Calculated properties

With r2SCAN+rVV10, we obtain for CrSeTe (space group No. 156) an ε_2^inter(3 eV) of 8.8 and an ε_2^inter(5 eV) of 6.9.

Calculations on Hf5Bi (space group Cmmm) with r2SCAN yield a plasma frequency of 2.82 eV, an rms electron group velocity at E_F of 2.40 ×10⁵ m/s, a ρ_0 × λ of 16.5 ×10⁻¹⁶ Ω m², a min. plasma freq. of 2.50 eV, a maximum plasma energy ħω_p of 3.21 eV and a best-axis ρλ of 12.5 ×10⁻¹⁶ Ω m².

Calculations on ScSe₄Tl (space group No. 125) with r2SCAN+rVV10 yield a m_e* of 0.44 m_e.

Calculations on Au₃Cu₈ (space group No. 12) with r2SCAN yield an ε_2^inter(3 eV) of 7.4 and an ε_2^inter(5 eV) of 5.2.

With r2SCAN, we obtain for Cu₅NbNi₆ (space group No. 10) a ⟨q_Bader⟩(Nb) of 1.22 e, a ⟨q_Bader⟩(Ni) of -0.18 e and a ⟨q_Bader⟩(Cu) of -0.02 e.

With r2SCAN, we obtain for CsO₃YZn (space group No. 63) a m_e* of 0.39 m_e.

With r2SCAN, we obtain for Ge₂PSc₆Te₃ (space group No. 12) a K_0 of 76 GPa.

Calculations on SrGe2O5 (space group C2/c) with r2SCAN yield a ⟨q_Bader⟩(Sr) of 1.65 e, a ⟨q_Bader⟩(Ge) of 2.51 e and a ⟨q_Bader⟩(O) of -1.33 e.